DFT results

compound	case	functional	max. stable charge state q [e]	lowest thermodynamically stable charge state [e]
β-silicon carbide	Ir_C	HSE06 hybrid DFT	1	0.00